Computed values

[BEEF-vdW] yttrium scandium phosphide YScP (I4/mmm): density of states within about 0.4 eV of the Fermi level = 1.146 states/eV per atom
[r²SCAN] NbRuIrCo intermetallic (Pmmm), biaxial ε∥ = +0.8%, (001) plane (remark: without LO-TO splitting): highest zone-center phonon = 201 cm-1